Computed values

band alignment in G0W0 (on r2SCAN's bands) run on AgNa2Sb (#63), (100) face (remark: about 0.6 eV less on a face of like energy) finished: ΔE_c relative to InP (G0W0, most stable surface) = 2.36 eV
band alignment in G0W0 (on r2SCAN's bands) run on IrSeSn (#61), (001) face, against: InP (remark: about 0.6 eV more on a face of like energy) finished: ΔE_c relative to InP (G0W0, most stable surface) = -0.19 eV